First-principles data

formula	symmetry	functional	formation energy [eV per atom]
B2 InBi	-	PBE	0.1
Ca2TiSiO6	P4/mmm	SevenNet-l3i5+D3(BJ) (machine-learned potential)	-3.1